First-principles data

Task: estimate the ωB97M-V/C-PCM//B3LYP-D4 result for the aqueous cleavage of the Ti-O bond of Ti(OH)3-OSi(OH)3 (a cluster model of a silicate of Ti) by HF with H3O⁺ (3 further explicit waters, etchant at 1 mol/L, its parts already together, a path on which the metal first binds the new group) (remark: this method missed its lab check; the change with temperature is unreliable; the metal has fewer neighbors than in many solids, so may react far more easily than its film; the metal may hold too few waters; ωB97M-V's barriers on metals are below measured ones; forms with a further bridge, which can be much lower, were left out).
Answer: per-bond log10 TST rate (rate in s⁻¹) for 1 M preassociated etchant at T = 80 °C 7.5

Task: estimate the ωB97X-D3(BJ) result for gaseous ZrCl4(NCMe) (name: (acetonitrile)tetrachlorozirconium).
Answer: θ$_{max}$(Cl–Zr–N) 180 degrees

Task: estimate the r²SCAN with spin–orbit coupling result for orthorhombic Ag1 Ca1 (Cmcm) (remark: not checked against measurements).
Answer: electron-phonon coupling parameter 0.287, transport electron-phonon coupling constant λ$_{tr}$ along a 0.276, electron–phonon transport coupling parameter λ$_{tr}$ for current along b 0.272, λ$_{tr}$ along the c axis 0.257 and logarithmic mean phonon energy, ω$_{log}$ 9.11 meV

Q: What does HSE06 on r²SCAN+rVV10 geometries give for the 8-formula-unit SrTiO$_3$ perovskite supercell with 4 La substituted for Sr and 4 Al for Ti (one quasi-random cell, stress-free, space group Cc) (remark: not checked against measurements)?
A: The calculated E$_g$ is 3.9 eV.

Task: estimate the ωB97M-V//r²SCAN+rVV10 with a CCSD(T) cluster correction result for the etch step (*O)3Si(OH) + HCl(g) → (*O)2SiCl(OH) + *OH (HCl breaking the Si-O back bond) on amorphous SiO$_2$ with an OH coverage of 4.1 nm⁻² (at a site where one Si atom starts bonded to O at 1.60, O at 1.63, O at 1.64, O at 1.64 Å, 1.45 nm² cell) (remark: not checked against measurements; one patch of a glass that a learned potential made; one site of one small amorphous model; the surface is metastable, as it has a lower form).
Answer: binding energy of the reactant on the surface before reaction (negative if bound) -0.33 eV and reaction energy with the separated reactants as the zero of energy -0.43 eV

Task: estimate the DD-PBE0 on HSE06 geometries result for Al substituting for Sn in rutile tin dioxide (charge 0, spin 1/2, about C2v symmetry, nucleus: Sn with 6 O at 2.07 to 2.10 Å, 3.67 Å from the atom with the most spin, mean of 2 alike) (remark: the isotropic part lacks core polarization).
Answer: isotropic ¹¹⁹Sn hyperfine coupling constant A$_{iso}$ 22.1 MHz and axial hyperfine parameter b(¹¹⁹Sn) in A∥ = a + 2b -0.43 MHz

Task: estimate the r²SCAN-D4/SMD//B3LYP-D4 with no outer waters and a literature proton hydration energy result for the reaction [CuO(H₂O)₄]⁺ ⇌ [Cu(OH)₃(H₂O)] + H₂O + H⁺ in aqueous solution (remark: the same calculation in ωB97M-V/SMD missed its lab check; the method's mean absolute error on like measurements is 4.0 log units).
Answer: pKa value at 25 °C -8.1

Q: What does HSE06 give for Na substituting for Al in 2H-aluminum nitride (in its lowest form at each charge) (remark: not checked against measurements)?
A: The change in defect formation energy at -1.5% volumetric strain under hydrostatic deformation, charge state -1, Fermi level at the VBM is 194 meV, the change in defect formation energy at +1.5% volumetric strain under hydrostatic deformation, charge state -1, Fermi level at the VBM is -196 meV, the change in defect formation energy at -2% biaxial strain in the (001) plane for charge state -1, with the Fermi level at the VBM is 556 meV, the change in defect formation energy at +2% biaxial strain in the (001) plane for charge state -1, with the Fermi level at the VBM is -638 meV, the change in defect formation energy at -1% strain under uniaxial stress along [100] for charge state -1, most favorable orientation, Fermi level at the VBM is 98 meV and the change in defect formation energy at +1% strain under uniaxial stress along [100] for charge state -1, most favorable orientation, Fermi level at the VBM is -126 meV.

Q: What does HSE06 give for Ge substituting for Si in sinoite (disilicon dinitride oxide) (charge -1, spin 1/2, about C1 symmetry, nucleus: N with 2 Si at 1.69 to 1.70 Å and 1 Ge at 1.89 Å, 1.89 Å from the atom with the most spin) (remark: this charge is never the stable one)?
A: The ¹⁴N isotropic hyperfine coupling constant is 25.2 MHz, the ¹⁴N dipolar HFCC A$_{dip}$ (A∥ = A$_{iso}$ + 2A_dip) is 2.07 MHz, the ¹⁴N nuclear quadrupole coupling constant is -2.38 MHz, the asymmetry parameter of the electric-field-gradient (EFG) tensor is 0.34, the Voronoi atomic spin population ρ is 0.046 electrons and the spin-up minus spin-down s occupation in the atom's PAW sphere is 0.008 electrons.

Task: estimate the r2SCAN result for a substitutional Tc dopant in diamond cubic silicon (Fd$\bar{3}$m) (in its lowest form at each charge).
Answer: isotropic elastic dipole in charge state +1 with the Fermi level at the VBM (positive for lattice expansion) 1.8 eV

Q: What does r²SCAN on r²SCAN+rVV10 geometries give for reacted atomic N (turned into NH (with H from the slab, on Ru)) on Ru(0001), with a full layer of H in fcc hollows (coverage 0.99 per nm²) (remark: other products may be lower)?
A: The work function (WF) of the surface with the adsorbed species is 4.67 eV.

Task: estimate the r²SCAN with semicore states result for a Ga atom (bonded to 4 O at 1.81 to 1.89 Å) in a-InGaZnO$_4$ (cooling rate 270 K/ps) (defect-free, quenched sample 7) (remark: such values missed their lab check; a learned potential made the glass).
Answer: ⁷¹Ga C_Q 17.6 MHz

Task: estimate the rev-vdW-DF2 result for Al/Ni-terminated NiAl(110) with adsorbed CH$_2$OH.
Answer: net adsorbate charge (Bader partitioning of the electron density) -0.49 e, ΔΦ (after minus before adsorption) at one adsorbate per 0.94 nm² -0.67 eV and harmonic ν$_{max}$ of the adsorbate 3581 cm⁻¹

Task: estimate the DD-PBE0 result for one extra H2O molecule (intact or dissociated into two OH groups) in amorphous In-Ga-Zn-O (In:Ga:Zn = 3:1:1) (at a site beside a void where it rests at charge 0 as two hydroxyls, with O bonded to Zn at 2.05 Å, In at 2.10 Å, In at 2.53 Å, and O bonded to In at 2.19 Å, In at 2.22 Å, In at 2.33 Å, Fermi level at the conduction band minimum, against water vapour) (remark: a learned potential made the glass; not checked against measurements, and a related check on crystals missed; without dispersion; one site in one model).
Answer: formation energy of the defect in the 0 charge state -0.73 eV

Q: What does rev-vdW-DF2 with spin-orbit coupling give for parallel-stacked bilayer WS$_2$ in AbA BcB registry (under a vertical pressure of 2 GPa, sites lettered from the bottom, anions in capitals) (remark: not checked against measurements)?
A: The VB splitting at K (top two bands) is 104 meV and the mean on-site electrostatic potential of the top layer with respect to that of the bottom layer is -87.9 mV.

Q: What does B2GP-PLYP-D3(BJ)//ωB97X-D3(BJ) give for the polar dissociation of an isolated TiF$_3$(NH$_3$) molecule to TiF$_2$(NH$_3$)⁺ and F⁻ by electron impact (remark: not checked against measurements)?
A: The thermodynamic energy threshold E$_{thr}$ at 0 K is 9.21 eV.

Q: What does rev-vdW-DF2 give for the reaction Co(acac)3* → Co(acac)2* + acac* on Al/Co-terminated CoAl(110) (acac: acetylacetonate) (remark: DFT didn't follow the whole path)?
A: The Co-O separation at the saddle point for the dissociating bond is 2.11 Å, the ν$_{imag}$ of the transition state (magnitude, slab frozen) is 98 cm⁻¹, the Bader charge on the adsorbate in the transition state (net) is -2.24 e and the E$_{ZPE}$(TS) − E$_{ZPE}$(IS) is -0.06 eV.

Q: What does TASK give for V_Si near the SiO$_2$/Si(001) interface, model 3 (4.8 Å into the Si from interface 2, at a site bonded to 4 Si) (remark: one site in one model; a nearby site is lower; a lower state of another sort isn't counted; not converged with the cell's size; the same calculation in HSE06 missed its lab check)?
A: The spacing of the (q/q−1) and (q+1/q) charge transition levels, U_eff = ε(q/q−1) − ε(q+1/q), at q = +1 is 0.22 eV.

Task: estimate the RPBE on rescaled r²SCAN geometries result for a free-standing 0.96 nm thick (100) film of Ir (Fm-3m) (5 atomic layers, 300 K, current along [011]) (remark: not checked against measurements).
Answer: ballistic conductance divided by width (G$_b$/W) 20.8 G₀/nm, Sharvin conductance per unit area 1.66 ×10¹⁵ S/m², (G$_{bal}$/A)/(G$_{bal}$/A)_bulk 0.834 and CRTA conductivity divided by the bulk value at identical τ 0.706

Task: estimate the harmonic transition-state theory on optB88-vdW//rev-vdW-DF2 result for dissociation of adsorbed C$_2$H$_6$ into C$_2$H$_5$* and H* on Al-terminated Al$_3$Ti(110) (remark: the same calculation in rev-vdW-DF2 missed its lab check on barriers).
Answer: base-10 logarithm of the forward reaction rate constant in s⁻¹ at 200 °C -4.5, base-10 logarithm of the forward reaction rate constant in s⁻¹ at 300 °C -1.8, base-10 logarithm of the forward reaction rate constant in s⁻¹ at 400 °C 0.2, log₁₀(k_−1/s⁻¹), reverse step, per site with θ = 1 for each reacting adsorbate, T = 300 °C 3.4 and log10 of the reaction probability per gas-surface collision at 300 °C -13.5

Task: estimate the r²SCAN+rVV10 result for a parallel-plate capacitor of wurtzite-type Al$_{0.67}$Sc$_{0.33}$N(0001) with both Rh(110) plates grounded (8 cation planes thick, ordered alloy with zigzag chains of the rarer cation, fcc Rh strained to fit the film, abrupt single-domain model, at the interface that the polarization points toward) (remark: not checked against measurements; the electrode is strained by up to 5.0%).
Answer: Sc(film)–Rh(electrode) contacts per unit interface area 14.5 per nm², smallest interatomic separation between film-side Sc and electrode-side Rh 2.52 Å and average Sc(film)–Rh(electrode) contact distance 3.00 Å

Task: estimate the RPBE on rescaled PBEsol geometries result for a free-standing (0001) slab, 0.2 nm thick, of hexagonal Co (cobalt) (P6$_3$/mmc) (1 atomic layer).
Answer: maximum magnetic moment per atomic site 2.01 μB and signed sum of atomic magnetic moments in the 1-atom cell 2.01 μB

Q: What does r²SCAN-D4//ωB97X-D3(BJ) give for H atom loss from gaseous CoH$_2$F to form CoHF (remark: not checked against measurements; a ground state's spin is unsure; a species has a lower, rearranged form)?
A: The bond dissociation energy (BDE) at 0 K is 1.10 eV.

Task: estimate the r²SCAN+rVV10 result for the removal of one surface atom as HfF4(g) on initially bare amorphous HfO$_2$ slab with 5.0 O/nm² removed and 2 F added in place of each (1.20 nm² cell) (remark: not checked against measurements; a rebuilt layer, which a real surface needn't reach; an upper bound; one patch of a glass that a learned potential made).
Answer: E$_{removal}$ (easiest site found, any ligands from the surface) 3.65 eV

Task: estimate the ωB97M-V//PBE0-D3(BJ) result for the gas-phase reaction LaFCl2 → LaCl2 + F (remark: not checked against measurements).
Answer: reaction enthalpy for bond cleavage at 298 K 672.8 kJ mol⁻¹, reaction Gibbs free energy at 298 K and 1 bar 637 kJ mol⁻¹, reaction Gibbs free energy at 500 K and 1 bar 611 kJ mol⁻¹ and reaction Gibbs free energy at 700 K and 1 bar 585 kJ mol⁻¹

Task: estimate the PBEsol result for Hf substituting for Al in CsCl-type ruthenium aluminide (remark: not checked against measurements).
Answer: Ω$_{rel}$ 7.3 Å^3, rate of change of formation energy with (001) in-plane biaxial tensile strain -105 meV/% and formation energy change per unit tensile strain under [100] uniaxial stress -35 meV/%

Q: What does r2SCAN give for an O atom (bonded to 3 Ga; 3.41 Å from the defect) at interstitial H (charge -1; as a hydroxyl; nearest metals Ga at 2.4 Å, Ga at 2.4 Å, Ga at 2.5 Å, In at 2.7 Å and In at 2.9 Å) in amorphous In-Ga-Zn-O (In:Ga:Zn = 1:4:1) (remark: not checked against measurements; a learned potential made the glass; metals trap two of the electrons, and in HSE06 such forms are almost never as stable as charge +1; includes a lasting rearrangement of the glass; without the cell's charged background, about 0.2 eV higher per unit of positive charge; with the core hole its sign may differ)?
A: The initial-state O 1s core-level shift (CLS) from the mean O binding energy in the defect-free film is -0.28 eV and the initial-state ΔBE(O 1s) vs. the same atom without the defect is -0.34 eV.

Q: What does r²SCAN+rVV10 give for a bilayer of H-WSTe (S-W-Te from the bottom) on WSe2 in AbA BcB stacking (sites lettered from the bottom, anions in capitals, strained to a common lattice) (remark: not checked against measurements)?
A: The interlayer gap Δz between the interfacial atomic planes is 3.130 Å, the electrostatic potential difference (vacuum above minus vacuum below) is 1341.9 mV, the interlayer C-mode frequency (rigid-layer approximation) is 15.2 cm⁻¹, the interlayer breathing mode frequency in the rigid-layer approximation is 25.5 cm⁻¹ and the areal density of electrons transferred from the bottom to the top layer is 4.26 ×10¹² cm⁻².

Q: What does PBEsol + Boltzmann transport with a constant mean free path give for orthorhombic Au3 Rb2 (Immm) (r2SCAN structure, axes a < b < c) (remark: not checked against measurements)?
A: The relative resistivity change in a transverse magnetic field (orbital effect, averaged over three axes, B times mean free path of 100 T nm) is 1.0 %, the relative resistivity change in a transverse magnetic field (orbital effect, averaged over three axes, B times mean free path of 1000 T nm) is 25 %, the orbital Δρ$_∥$/ρ$_0$ averaged over three axes at Bℓ = 100 T·nm is 0.45 % and the orbital Δρ$_∥$/ρ$_0$ averaged over three axes at Bℓ = 1000 T·nm is 9.2 %.

Q: What does ωB97M-V/SMD//B3LYP-D4 give for H$_2$PO$_4$⁻ attack on a Si(OH)$_3$-OSiH$_3$ cluster representing SiO$_2$ with Si–O bond rupture in aqueous medium (3 further explicit waters, etchant at 1 mol/L, associative path) (remark: this method missed its lab check)?
A: The activation free energy at 25 °C (largest rise from the reactants or any earlier minimum) is 61.8 kJ mol⁻¹, the log10 of the per-bond transition state theory rate in s⁻¹ at 25 °C in 1 M etchant is 2.0 and the dilute-limit log k at 25 °C (k = second-order Eyring rate constant per bond in M⁻¹ s⁻¹) is 2.0.

Task: estimate the PBEsol on r²SCAN geometries result for Mo_i in Si-rich a-SiN:H with 13 at.% H (mean over cells' lowest sites) (remark: not checked against measurements; the glass is a bond-switching model; charge or spin leaves the guest in some cells; an electronic state is unsure; this method may prefer other sites; inside a band).
Answer: ε(4+/3+) − E$_v$ -1.79 eV

Task: estimate the transition-state theory on PBE0-D3(BJ) result for the gas-phase reaction SiF3(NHEt) → SiF3(NH2) + C2H4 (remark: not checked against measurements).
Answer: log10 of the first-order rate coefficient at the high-pressure limit, in s⁻¹, at 200 °C -20.5, log10 of the first-order rate coefficient at the high-pressure limit, in s⁻¹, at 300 °C -14.5 and log10 of the first-order rate coefficient at the high-pressure limit, in s⁻¹, at 400 °C -10.3